| formula | symmetry | method | interband imaginary permittivity ε″ at 0.5 eV | interband imaginary permittivity ε″ at 0.75 eV | interband imaginary permittivity ε″ at 1 eV | interband imaginary permittivity ε″ at 1.25 eV | interband imaginary permittivity ε″ at 1.5 eV | interband imaginary permittivity ε″ at 2 eV |
|---|---|---|---|---|---|---|---|---|
| ZrPd3 | Pm-3m | DFT-r2SCAN | 7.0 | 8.8 | 14 | 16 | 21 | 39 |